Computed values

* a shorted capacitor of wurtzite Al0.75Sc0.25N (0001) between Ta-ended TaC(111) electrodes, 8 cation planes thick, ordered alloy with zigzag chains of the rarer cation, rock-salt TaC strained to fit the film, abrupt single-domain model, at the interface that the polarization points toward: r2SCAN+rVV10 (remark: not checked against measurements) areal density of contacts between scandium in the film and tantalum in the electrode 8.4 per nm², shortest Sc(film)–Ta(electrode) distance 3.12 angstrom, mean interfacial bond length between film Sc and electrode Ta 3.12 angstrom